Calculated properties

(2×2) phase of fcc-site O on Ir(111) at 1/4 ML coverage, surface Ir atom (bonded to 9 Ir, and to Br of the adsorbate; 1.2 Å below the adsorbate-free surface's top heavy atom; one of 2 alike) beside intact adsorbed SiBr4, coverage 0.98 per nm² by RPBE ΔSCF on r2SCAN+rVV10 geometries (remark: its lab check passed, but had no case like this; at best metastable, as a reacted form is lower) => Ir 4f7/2 core-level binding energy relative to E_F (calibrated against one experimental peak) 60.47 eV, binding energy offset of the iridium 4f7/2 photoemission peak from the substrate's own peak -0.34 eV